Crystal; Symmetry; System; Theory; Remark; Result
TiCoAl2; R-3m; (11-20) surface, 6.9 Å film; PBEsol+DMFT; -; "maximum long-time d-shell magnetic moment in the paramagnetic phase 0.833 μ_B; maximum instantaneous local moment of a d shell 1.826 μ_B; quasiparticle mass enhancement factor m*/m_b 1.907"
TaCo2B4; Immm; neutral Ta vacancy, 35-atom cell; PBEsol+DMFT; -; "maximum long-time d-shell magnetic moment in the paramagnetic phase 0.160 μ_B; maximum instantaneous local moment of a d shell 1.433 μ_B"
FePdNi₄; C2/m; (100) facet, 11.3 Å thick layer; PBEsol+DMFT; -; "maximum long-time d-shell magnetic moment in the paramagnetic phase 2.636 μ_B; maximum instantaneous local moment of a d shell 2.817 μ_B"
Ni₅Ge; C2/m; (100) facet, 7.4 Å thick layer; PBEsol+DMFT; -; "maximum long-time d-shell magnetic moment in the paramagnetic phase 0.302 μ_B; maximum instantaneous local moment of a d shell 1.020 μ_B; quasiparticle mass enhancement factor m*/m_b 2.057"
Ti₆O; Cmmm; -; PBEsol+DMFT; -; "maximum long-time d-shell magnetic moment in the paramagnetic phase 0.160 μ_B; maximum instantaneous local moment of a d shell 1.657 μ_B; quasiparticle mass enhancement factor m*/m_b 1.255"
FeIr₂Rh; Pmm2; -; PBEsol+DMFT; not the ground state; "maximum long-time d-shell magnetic moment in the paramagnetic phase 1.640 μ_B; maximum instantaneous local moment of a d shell 2.350 μ_B; quasiparticle mass enhancement factor m*/m_b 2.306"
Co₅Ni₃Ag₂; P3m1; -; PBEsol+DMFT; -; "maximum long-time d-shell magnetic moment in the paramagnetic phase 1.354 μ_B; maximum instantaneous local moment of a d shell 1.778 μ_B"
MoIr₃Al₂; P4/mmm; (101) facet, 13.8 Å thick layer; PBEsol+DMFT; -; "maximum long-time d-shell magnetic moment in the paramagnetic phase 0.169 μ_B; maximum instantaneous local moment of a d shell 1.783 μ_B; quasiparticle mass enhancement factor m*/m_b 1.051"
BaMnRhP2; I-4m2; Re substituting for Mn, 1 in 5; PBEsol+DMFT; -; "maximum long-time d-shell magnetic moment in the paramagnetic phase 0.671 μ_B; maximum instantaneous local moment of a d shell 2.088 μ_B"
CuCr₂Te₄; I4₁/amd; substitutional Ga on the Cu site, 1 out of 4; PBEsol+DMFT; -; "maximum long-time d-shell magnetic moment in the paramagnetic phase 3.372 μ_B; maximum instantaneous local moment of a d shell 3.584 μ_B"
TiTaCo₆; Pmm2; -; PBEsol+DMFT; -; "maximum long-time d-shell magnetic moment in the paramagnetic phase 0.550 μ_B; maximum instantaneous local moment of a d shell 1.612 μ_B; quasiparticle mass enhancement factor m*/m_b 1.803"
RuIr₂Co₂; -; (0001)-cut slab, thickness: approx. 10 Å, indexing: ordered cell, substitution: Rh for outermost Ir; PBEsol+DMFT; -; "maximum long-time d-shell magnetic moment in the paramagnetic phase 0.743 μ_B; maximum instantaneous local moment of a d shell 1.637 μ_B; quasiparticle mass enhancement factor m*/m_b 1.771"
YV₂Pd₉; P4/mmm; substitutional In on the Pd site (site 2 of 4), 1 out of 18; PBEsol+DMFT; -; "maximum long-time d-shell magnetic moment in the paramagnetic phase 2.216 μ_B; maximum instantaneous local moment of a d shell 2.699 μ_B"
gamma′-TaCo₃; -; substitutional Sb on the Ta site, Sb doping level: 25%; PBEsol+DMFT; -; "maximum long-time d-shell magnetic moment in the paramagnetic phase 0.243 μ_B; maximum instantaneous local moment of a d shell 1.440 μ_B"
ScRhGaAl₄; P4/mmm; -; PBEsol+DMFT; -; "maximum long-time d-shell magnetic moment in the paramagnetic phase 0.007 μ_B; maximum instantaneous local moment of a d shell 1.083 μ_B"
ZrTiV2N4; R-3m; -; PBEsol+DMFT; -; "maximum long-time d-shell magnetic moment in the paramagnetic phase 0.905 μ_B; maximum instantaneous local moment of a d shell 1.968 μ_B"